Ca6SnS8 (space group Fm-3m) | PET-OMat-S (machine-learned potential) | cell volume per atom: 24.7 Å³ per atom
Ta5NbC3 (space group P3m1) | HSE06 hybrid DFT | computed band-gap energy: 0.00 eV
SrCa3N4H2 (space group P1) | DFT (PBEsol) | DOS within ~0.4 eV of EF: 0.357 states/eV per atom | modulus of rigidity (Hill average): 27.69 GPa | Young's modulus (Voigt–Reuss–Hill average): 70.40 GPa | largest normal-mode wavenumber at the simulation cell's Brillouin-zone center: 1300 cm-1 | enthalpy of mixing ΔH_mix from the C2/c end members Sr2N2H and Ca2N2H: 5.034 meV atom⁻¹ | ν_VRH: 0.271
InB4N5 (space group I-4m2) | DFT (PBEsol) (remark: doubtful) | hole effective mass (harmonic mean over directions): 0.911 m_0